First-principles data

Within r²SCAN, the (210) facet of TlGdTi2O6 [#31] is found to have a valence band maximum below the vacuum level of 5.16 eV. Within r²SCAN+rVV10, KSb2O4 [#227] is found to have a density of 4.80 g/cm^3, an energy above the convex hull of competing phases of 509 meV atom⁻¹, an E_coh of 3.72 eV/atom and a DOS at E_F of 0.16 per eV per atom. Hf15SiO32 [I-42m] was studied in r²SCAN, where its net magnetic moment μ equals 0.00 μB/atom. Within HSE06+D3, SnSbSe2F [P21/m] is found to have a heat of formation of -0.87 eV/atom.